DFT results

compound & symmetry & functional & average electron effective mass [m0] \\
\hline
orthorhombic CdAlNO & Pmc2_1, no. 26 & hybrid DFT (HSE06) & 0.25 \\